Calculated properties

crystal  system  functional  remark  result
amorphous oxide with a metal composition of In:Ga:Zn = 3:2:1  Ga atom (with a share of the trapped electrons; neighbours O at 1.86, 1.93 and 2.14 Å; nearest metal Zn at 2.33 Å; 1.82 Å from the defect) at an O vacancy holding one H (charge -1; as H on metal; the missing O was bonded to 1 In, 1 Ga and 2 Zn; nearest metals Ga at 1.8 Å, Zn at 1.8 Å, In at 2.4 Å, Zn at 2.4 Å and Ga at 2.6 Å)  DFT-r2SCAN  such values missed their lab check; a learned potential made the glass; it may ionize in a larger cell; metals trap two of the electrons, and in HSE06 such forms are almost never as stable as charge +1; the sign means little, as η is near 1  quadrupole coupling C_Q of ⁷¹Ga 34.9 MHz; field-gradient asymmetry η 0.87
the reaction Ir(C2H4)2(Cp)* + H* → Ir(C2H4)2* + CpH* on Ir(211) precovered with 5.5 H per nm²  1.82 nm² cell  rev-vdW-DF2  an earlier saddle may be higher  Ir-C distance in the transition state (breaking bond) 2.80 Å; C-H distance in the transition state (forming bond) 1.43 Å; magnitude of the transition state's imaginary frequency (rigid slab) 640 cm-1; net Bader charge on the adsorbate in the transition state -0.20 e; zero-point correction to the forward barrier 0.00 eV